Computed values

W at the Σ9 (114)[1-10] symmetric tilt boundary in face-centred cubic Ir, dopant on Ir site, 0.8 dopant atoms/nm²; DFT (r2SCAN) (remark: a lower structure may exist); closest W-Ir approach: 2.65 Å; W solute Bader net charge: 1.37 e; additional expansion perpendicular to the boundary plane vs. the clean boundary: 0.00 Å